{"compound": "otherwise H-saturated Si(110) surface", "system": "band of the twist of SiH2 bonded to Ge and Si (mixed with the rock of SiH3 bonded to Si; one mode per cell) at the reacting site after the step Si2H6(g) → Si2H5* + H* (at two bonded surface atoms (bare Ge and bare Ge)), 1.3 nm² cell", "method": "r2SCAN+rVV10", "remark": "not checked against measurements; this method's intensities are noisy on Si and Ge, and weak ones by twofold or more; the product may have lower forms", "I_IR per cell (E ⊥ surface) [km/mol]": 2.1}